Calculated properties

Q: What does PBE give for a slab model of the (001) surface of palladium (Pd) (about 10 Å thick)?
A: The a-axis lattice constant is 2.786 Å, the average distance from each atom to its closest neighbor is 2.768 Å and the thickness between the outermost atoms is 7.798 Å.

Q: What does PBE give for an aluminum substitutional on silicon (Al_Si) (site 2 of 2) in GeSi5N8 (space group No. 82) (1 in 10)?
A: The a-axis lattice constant is 6.577 Å, the lattice constant c is 6.662 Å, the ⟨d⟩ from the doped site to its 4 NNs is 1.896 Å and the volumetric strain based on volume per atom is 1.474 %.